First-principles data

| crystal | system | method | remark | number of contacts per unit area between film Hf and electrode W atoms [per nm²] | length of the shortest contact between hafnium in the film and tungsten in the electrode [Å] | average length of interfacial contacts between Hf atoms of the film and W atoms of the electrode [Å] |
|---|---|---|---|---|---|---|
| ferroelectric Pca2_1 Hf$_{0.5}$Zr$_{0.5}$O$_{2}$(111) film sandwiched between Ru(0001) electrodes under short-circuit conditions | 6 cation planes thick, ordered alloy, hcp Ru strained to fit the film, abrupt single-domain model, polarization counted from cubic fluorite, with W in place of the metal of the electrode's first plane at its top interface, polarized toward the top interface, at the interface that the polarization points toward | r2SCAN+rVV10 | not checked against measurements; the film became distorted at an interface | 17.7 | 2.91 | 3.30 |
| shorted metal-ferroelectric-metal structure of Pca2_1 Hf$_{0.5}$Zr$_{0.5}$O$_{2}$(001) with Ti-terminated TiN(111) as top and bottom electrodes | 8 cation planes thick, ordered alloy, rock-salt TiN strained to fit the film, abrupt single-domain model, polarization counted from cubic fluorite, with W in place of the metal of the electrode's first plane at its top interface, polarized away from the top interface, at the interface that the polarization points away from | r2SCAN+rVV10 | not checked against measurements; the film became distorted at an interface | 13.9 | 2.92 | 3.42 |